First-principles data

crystal; symmetry; method; result
Fe6 Mn1 Pt1; P-6m2; PBEsol+SOC; calculated energy gap 0.00 eV
Ag1 Au1 Cu3 In1; P3m1; r2SCAN meta-GGA; mean atomic volume 15.0 A^3/atom
Pd6 S1; R-3m; r2SCAN meta-GGA; mean atomic volume 15.0 A^3/atom
Ag3 Au1 Co3 Rh1; P-4m2; DFT (PBEsol); formation energy per atom 0.34 eV atom⁻¹